Sc4BiSbTe2 (P2/m) | r2SCAN+rVV10 | number of electrons in occupied 5p states per Te atom 4.7 | centroid of the occupied Te 5p PDOS (EF = 0) -4.43 eV
intermetallic Ca6PtAu5 (No. 65) | DFT (r2SCAN) | Ca 3d contribution to N(EF) in states per eV per Ca atom 0.66 | Pt 5d contribution to N(EF) in states per eV per Pt atom 0.12 | Au 5d contribution to N(EF) in states per eV per Au atom 0.043
Cr3PtP4 (Pm) | DFT (r2SCAN) | atomic volume 14 A^3/atom
intermetallic BaCu2In3 (No. 191) | DFT (r2SCAN) | reflectivity at 450 nm 56 % | reflectivity at 550 nm 66 % | reflectivity at 633 nm 69 % | reflectivity at 650 nm 70 %
lanthanum technetium bromide La6TcBr10 (No. 2) | r2SCAN+rVV10 | average Bader charge of La 1.59 e | average Bader charge of Tc -2.17 e | average Bader charge of Br -0.74 e
yttrium manganese tin oxide Y2MnSnO6 (No. 146) | r2SCAN+U | avg. Bader vol. (Y) 12.8 Å³ | avg. Bader vol. (Mn) 10.4 Å³ | avg. Bader vol. (Sn) 10.2 Å³ | avg. Bader vol. (O) 14.2 Å³
intermetallic LaScHfIr2 (No. 119) | DFT (r2SCAN) | main component Vzz of the EFG tensor at La 4.95 ×10²¹ V/m² | electric field gradient asymmetry η at the lanthanum nucleus 0.00 | modulus of the lanthanum nuclear quadrupole coupling e²Qq/h 24.6 MHz | highest ν_NQR(La) 5.28 MHz | main component Vzz of the EFG tensor at Sc 2.50 ×10²¹ V/m² | electric field gradient asymmetry η at the scandium nucleus 0.00
potassium strontium fluoride K2SrF6 (No. 2) | DFT (r2SCAN) | average Bader charge of K 0.90 e | average Bader charge of Sr 1.70 e | average Bader charge of F -0.58 e
SrZn2GaGe (Imm2) | DFT (r2SCAN) | avg. Bader vol. (Sr) 18.8 Å³ | avg. Bader vol. (Zn) 18.3 Å³ | avg. Bader vol. (Ga) 19.8 Å³ | avg. Bader vol. (Ge) 25.4 Å³
calcium aluminum nitride Ca3AlN3 (No. 63) | DFT (r2SCAN) | main component Vzz of the EFG tensor at Al 6.81 ×10²¹ V/m² | electric field gradient asymmetry η at the aluminum nucleus 0.54 | modulus of the aluminum nuclear quadrupole coupling e²Qq/h 24.2 MHz | highest ν_NQR(Al) 6.89 MHz
SrCa3Cu2O6 (Cm) | r2SCAN+U | dNN(Cu–O) 1.91 Å | dNN(Ca–O) 2.34 Å | dNN(Sr–O) 2.40 Å
Pd2Au5Al (Pbam) | DFT (r2SCAN) | main component Vzz of the EFG tensor at Pd -5.33 ×10²¹ V/m² | electric field gradient asymmetry η at the palladium nucleus 0.70 | modulus of the palladium nuclear quadrupole coupling e²Qq/h 85.1 MHz | highest ν_NQR(Pd) 23.7 MHz | main component Vzz of the EFG tensor at Al 2.21 ×10²¹ V/m² | electric field gradient asymmetry η at the aluminum nucleus 0.19